First-principles data

Formula, Symmetry, System, Theory, Volume per atom [Å³/atom]
LiVO3 (lithium metavanadate), No. 8, -, PET-MAD-S 1.6 (machine-learned potential), 15
Pt5Au, P4/mmm, at 5 GPa, EAM (force field), 16